[r²SCAN+rVV10] C18H12CrF6 (#2): closest C–H contact distance = 1.08 angstrom, closest C–F contact distance = 1.33 angstrom, closest Cr–C contact distance = 2.13 angstrom